organosilicate glass (SiCOH) with CH3/Si = 1 (Si₂₂C₂₂O₃₃H₆₆ model), reaction Si-CH3 + HCl → Si-Cl + CH4 of one molecule with one Si-CH3 bond, at one 1.85 Å bond picked for a low transition state, with the attacked Si bonded to 2 O and 2 C, and the leaving C to 3 H and 1 Si at angles of 111°, 111° and 113° to the bond, before the molecule comes | r2SCAN+rVV10 (remark: the glass is a bond-switching model) | partial charge of the attacked silicon from Bader analysis 3.04 e | net Bader charge on the departing C -0.73 e
amorphous SiOₓ with x = 1.75 (modelled as Si40O70), reaction Si-O + H2O → Si-OH + H-O of one molecule with one Si-O bond, at one 1.62 Å bond picked as typical, with the attacked Si bonded to 4 O, and the leaving O to 2 Si at an angle of 125° to the bond, with the molecule beside it, before it reacts | r2SCAN+rVV10 (remark: the glass is a bond-switching model) | partial charge of the attacked silicon from Bader analysis 3.26 e | net Bader charge on the departing O -1.63 e | Bader charge of the molecule-derived O -1.23 e | q_Bader(transferred H) 0.63 e
porous organosilicate glass (SiCOH) with two methyl groups to three Si (modelled as Si27C18O45H54), reaction Si-O + HF → Si-F + H-O of one molecule with one Si-O bond, at one 1.62 Å bond picked for a low transition state, with the attacked Si bonded to 3 O and 1 C, and the leaving O to 2 Si at an angle of 136° to the bond, with the molecule beside it, before it reacts | r2SCAN+rVV10 (remark: the glass is a bond-switching model) | partial charge of the attacked silicon from Bader analysis 3.15 e | net Bader charge on the departing O -1.63 e | Bader charge of the molecule-derived F -0.81 e | q_Bader(transferred H) 0.76 e
a-SiCN:H (39 at.% H, Si₃₆N₂₂C₂₈H₅₄), reaction Si-H + HCl → Si-Cl + H2 of one molecule with one Si-H bond, at one 1.5 Å bond picked as typical, with the attacked Si bonded to 1 H, 1 N and 2 C, and the leaving H to 1 Si, before the molecule comes | r2SCAN+rVV10 (remark: the glass is a bond-switching model) | partial charge of the attacked silicon from Bader analysis 2.77 e | net Bader charge on the departing H -0.67 e
amorphous SiOCN with 11% H (modelled as Si40O40N18C10H14), reaction Si-N + NH3 → Si-NH2 + H-N of one molecule with one Si-N bond, at one 1.77 Å bond picked as typical, with the attacked Si bonded to 1 O and 3 N, and the leaving N to 3 Si at angles of 119° and 122° to the bond, in the product | r2SCAN+rVV10 (remark: the glass is a bond-switching model) | partial charge of the attacked silicon from Bader analysis 3.10 e | net Bader charge on the departing N -1.98 e | Bader charge of the molecule-derived N -1.60 e | q_Bader(transferred H) 0.45 e
densified amorphous SiO2, reaction Si-O + H2O → Si-OH + H-O of one molecule with one Si-O bond, at one 1.62 Å bond picked for a low transition state, with the attacked Si bonded to 4 O, and the leaving O to 2 Si at an angle of 138° to the bond, in the product | r2SCAN+rVV10 (remark: the glass is a bond-switching model) | partial charge of the attacked silicon from Bader analysis 3.26 e | net Bader charge on the departing O -1.45 e | Bader charge of the molecule-derived O -1.45 e | q_Bader(transferred H) 0.65 e
Si₂N₂O with an amorphous structure, reaction Si-N + NH3 → Si-NH2 + H-N of one molecule with one Si-N bond, at one 1.76 Å bond picked for a low transition state, with the attacked Si bonded to 2 O and 2 N, and the leaving N to 3 Si at angles of 116° and 130° to the bond, with the molecule beside it, before it reacts | r2SCAN+rVV10 (remark: a learned potential made the glass) | partial charge of the attacked silicon from Bader analysis 3.21 e | net Bader charge on the departing N -2.31 e | Bader charge of the molecule-derived N -1.43 e | q_Bader(transferred H) 0.52 e
hydrogenated amorphous silicon carbide (a-SiC:H, 42 at.% H, Si₄₀C₄₄H₆₀ cell), reaction Si-H + HF → Si-F + H2 of one molecule with one Si-H bond, at one 1.5 Å bond picked for a low product, with the attacked Si bonded to 1 H and 3 C, and the leaving H to 1 Si, in the product | r2SCAN+rVV10 (remark: the glass is a bond-switching model) | partial charge of the attacked silicon from Bader analysis 2.88 e | Bader charge of the molecule-derived F -0.88 e
amorphous SiO2 with one OH group to six Si (modelled as Si36O75H6), reaction Si-OH + HF → Si-F + H2O of one molecule with one Si-OH bond, at one 1.6 Å bond picked for a low product, with the attacked Si bonded to 4 O, and the leaving O to 1 H and 1 Si at an angle of 118° to the bond, at the transition state | r2SCAN+rVV10 (remark: the glass is a bond-switching model; the highest of 2 saddles) | partial charge of the attacked silicon from Bader analysis 3.27 e | net Bader charge on the departing O -1.43 e | Bader charge of the molecule-derived F -0.81 e | q_Bader(transferred H) 0.69 e
hybrid organosilica glass (SiCOH) with CH₂ substituted for one in four bridging oxygens (simulation cell Si₃₂C₁₆O₄₈H₃₂), reaction Si-C + HF → Si-F + H-C of one molecule with one Si-C bond, at one 1.85 Å bond picked for a low transition state, with the attacked Si bonded to 2 O and 2 C, and the leaving C to 2 H and 2 Si at angles of 107°, 108° and 120° to the bond, at the transition state | r2SCAN+rVV10 (remark: the glass is a bond-switching model) | partial charge of the attacked silicon from Bader analysis 3.05 e | net Bader charge on the departing C -1.31 e | Bader charge of the molecule-derived F -0.81 e | q_Bader(transferred H) 0.42 e
a-SiO_x with x = 1.5 (simulation cell: Si₄₄O₆₆), reaction Si-Si + H2O → Si-OH + H-Si of one molecule with one Si-Si bond, at one 2.33 Å bond picked as typical, with the attacked Si bonded to 3 O and 1 Si, and the leaving Si to 1 O and 3 Si at angles of 104°, 108° and 114° to the bond, at the transition state | r2SCAN+rVV10 (remark: the glass is a bond-switching model; other bonds change too; the highest of 2 saddles) | partial charge of the attacked silicon from Bader analysis 2.93 e | net Bader charge on the departing Si 0.85 e | Bader charge of the molecule-derived O -1.28 e | q_Bader(transferred H) -0.65 e
amorphous Si-O-C network in which 9% of the atoms are C and none are H (model stoichiometry Si₄₂C₁₀O₆₄), reaction Si-O + H2O → Si-OH + H-O of one molecule with one Si-O bond, at one 1.68 Å bond picked for a low transition state and for a low product, with the attacked Si bonded to 3 O and 1 C, and the leaving O to 2 Si at an angle of 125° to the bond, before the molecule comes | r2SCAN+rVV10 (remark: the glass is a bond-switching model) | partial charge of the attacked silicon from Bader analysis 3.14 e | net Bader charge on the departing O -1.61 e
hydrogenated amorphous silicon carbonitride (SiCN:H) with 21% H (modelled as Si46N32C26H28), reaction Si-H + H2O → Si-OH + H2 of one molecule with one Si-H bond, at one 1.49 Å bond picked for a low transition state and for a low product, with the attacked Si bonded to 1 H and 3 N, and the leaving H to 1 Si, in the product | r2SCAN+rVV10 (remark: the glass is a bond-switching model) | partial charge of the attacked silicon from Bader analysis 3.12 e | Bader charge of the molecule-derived O -1.46 e
Si₃₀B₈O₇₂ model of borosilicate glass with four B for every 15 Si, reaction Si-O + H2O → Si-OH + H-O of one molecule with one Si-O bond, at one 1.62 Å bond picked for a low transition state, with the attacked Si bonded to 4 O, and the leaving O to 2 Si at an angle of 149° to the bond, before the molecule comes | r2SCAN+rVV10 (remark: the glass is a bond-switching model) | partial charge of the attacked silicon from Bader analysis 3.27 e | net Bader charge on the departing O -1.63 e
fluorosilicate glass (SiOF) with 7% F (modelled as Si36F8O68), reaction Si-O + HF → Si-F + H-O of one molecule with one Si-O bond, at one 1.62 Å bond picked for a low transition state, with the attacked Si bonded to 1 F and 3 O, and the leaving O to 2 Si at an angle of 122° to the bond, before the molecule comes | r2SCAN+rVV10 (remark: the glass is a bond-switching model) | partial charge of the attacked silicon from Bader analysis 3.27 e | net Bader charge on the departing O -1.62 e
organosilicate glass (SiCOH) with one methyl group to three Si (modelled as Si30C10O55H30), reaction Si-CH3 + NH3 → Si-NH2 + CH4 of one molecule with one Si-CH3 bond, at one 1.83 Å bond picked as typical, with the attacked Si bonded to 3 O and 1 C, and the leaving C to 3 H and 1 Si at angles of 109°, 111° and 112° to the bond, at the transition state | r2SCAN+rVV10 (remark: the glass is a bond-switching model) | partial charge of the attacked silicon from Bader analysis 3.17 e | net Bader charge on the departing C -0.52 e | Bader charge of the molecule-derived N -1.48 e | q_Bader(transferred H) 0.45 e
amorphous Si4O5N2, reaction Si-N + HF → Si-F + H-N of one molecule with one Si-N bond, at one 1.73 Å bond picked as typical, with the attacked Si bonded to 2 O and 2 N, and the leaving N to 3 Si at angles of 131° and 131° to the bond, at the transition state | r2SCAN+rVV10 (remark: a learned potential made the glass; the highest of 2 saddles; the attacked bond doesn't fully break; a higher saddle may lie on the way) | partial charge of the attacked silicon from Bader analysis 3.20 e | net Bader charge on the departing N -2.07 e | Bader charge of the molecule-derived F -0.83 e | q_Bader(transferred H) 0.52 e
Si₂₈B₂₄N₅₄C₈H₁₀ model of amorphous SiBCN with 8 at.% hydrogen, reaction Si-N + H2O → Si-OH + H-N of one molecule with one Si-N bond, at one 1.74 Å bond picked as typical, with the attacked Si bonded to 4 N, and the leaving N to 1 B and 2 Si at angles of 116° and 121° to the bond, before the molecule comes | r2SCAN+rVV10 (remark: the glass is a bond-switching model) | partial charge of the attacked silicon from Bader analysis 3.10 e | net Bader charge on the departing N -2.31 e
amorphous silicon nitride with 20 at.% incorporated H (SiN:H, simulated as Si₄₄N₆₂H₂₆), reaction Si-N + H2O → Si-OH + H-N of one molecule with one Si-N bond, at one 1.76 Å bond picked as typical, with the attacked Si bonded to 4 N, and the leaving N to 3 Si at angles of 120° and 122° to the bond, in the product | r2SCAN+rVV10 (remark: the glass is a bond-switching model; other bonds change too; the attacked bond doesn't fully break) | partial charge of the attacked silicon from Bader analysis 3.09 e | net Bader charge on the departing N -1.98 e | Bader charge of the molecule-derived O -1.53 e | q_Bader(transferred H) 0.43 e
ZrSiO₄ with an amorphous structure, reaction Si-O + H2O → Si-OH + H-O of one molecule with one Si-O bond, at one 1.64 Å bond picked as typical, with the attacked Si bonded to 4 O, and the leaving O to 1 Si and 2 Zr at angles of 113° and 132° to the bond, at the transition state | r2SCAN+rVV10 (remark: a learned potential made the glass; other bonds change too; the highest of 3 saddles; the H passes by way of another atom; a higher saddle may lie on the way) | partial charge of the attacked silicon from Bader analysis 3.22 e | net Bader charge on the departing O -1.48 e | Bader charge of the molecule-derived O -1.31 e | q_Bader(transferred H) 0.64 e
amorphous Si₅₂N₅₆H₁₆ (a model of Si-rich SiN:H at 13 at.% H concentration), reaction Si-N + H2 → Si-H + H-N of one molecule with one Si-N bond, at one 1.79 Å bond picked for a low product, with the attacked Si bonded to 3 N and 1 Si, and the leaving N to 3 Si at angles of 111° and 128° to the bond, at the transition state | r2SCAN+rVV10 (remark: the glass is a bond-switching model) | partial charge of the attacked silicon from Bader analysis 1.80 e | net Bader charge on the departing N -2.13 e | Bader charge q of the attacking H from the incoming molecule -0.50 e | q_Bader(transferred H) 0.39 e